{"compound": "rhombohedral PtCu₂Al", "space_group": "R3̄m", "method": "PBE", "ΔEf [eV per atom]": -0.45}